DFT-HSE06 predicts that BaYCl5 [C2/c] has a calculated E_g (direct) of 5.45 eV.
DFT-PBEsol gives a Zr4GaC3(10-12) slab [P6_3/mmc, No. 194] a work function of 3.4 eV.
In experiments on ZnSnP2 (I-42d), the band gap is 1.45 eV (chalcopyrite, 300 K, direct, undoped). DD-RSH-CAM with spin-orbit coupling predicts that chalcopyrite-type ZnSnP2 has a calculated electronic band gap of 1.7 eV.
DFT-r2SCAN predicts that a FePd6Au(111) slab [Fm-3m, No. 225] (remark: on the FePd3 side of (111), with the saddle 0.78 eV below the gas) has a r2SCAN E_act for surface dissociation of H2S (gas-phase initial state) of 0.00 eV.
DFT-HSE06 predicts that MgZr(BO3)2 [R-3] has a calculated electronic band gap of 6.1 eV.
DFT-HSE06 predicts that Ag16Cd7FeSi8O32 [C2, No. 5] has a calculated electronic band gap of 0.9 eV.
DFT-r2SCAN gives RuZn4 [I4/m] an atomic volume of 14 Å3/atom.
derived from HSE06, and from the study of self-trapping (r2SCAN, with the carrier's self-interaction removed), with any spin-orbit correction gives MgB2O4 [P2_1/c, No. 14] a calculated separation of the self-trapped hole level from the CBM (any SOC correction included in the gap) of 5.36 eV.
DFT-r2SCAN predicts that interstitial Zn in α-NbO2 [I41/a] has an intercalation voltage for one added Zn atom of -1.27 V, a volume change on inserting one Zn atom of 8.5 Å³ and a change in total magnetization of the cell upon insertion of one Zn atom of 0.00 μ_B.
DFT-r2SCAN predicts that NiIrO4 [Cmmm, No. 65] has an elongation of the equilibrium crystal shape of 1.09, a flatness of the Wulff polyhedron of 1.728, a Wulff area fraction of the main facet family of 41 %, a surface energy weighted by Wulff facet area fractions of 1.19 J/m² and a formation energy E_f of 5 nm NPs of -0.854 eV/atom.
In experiments on Cu2CdSnS4 (I-42m), the density is 4.778 g/cm³ (stannite, 300 K, X-ray). DFT-r2SCAN gives stannite Cu2CdSnS4 [I-42m] a D_calc of 4.76 g/cm³, an energy relative to the most stable decomposition products of 6 meV atom⁻¹ and an atomization energy per atom of 3.52 eV/atom.
r2SCANh predicts that ScInO3 [R-3, No. 148] has a formation energy per atom of -2.8 eV/atom.
r2SCAN+rVV10 gives a chalcopyrite ZnSnAs2(101) slab a surface energy γ of 0.8 J/m².
DFT-r2SCAN predicts that a Sc2NiGa8(113) slab [P4/mmm, No. 123] (non-spin-polarized) has a work function of 4.4 eV.
DFT-PBEsol predicts that Hf2Nb2C3 [R-3m] has an atomic volume of 13 Å3/atom.
r2SCAN+rVV10 gives chalcopyrite CaGeN2 a formation energy per atom of -0.9 eV/atom.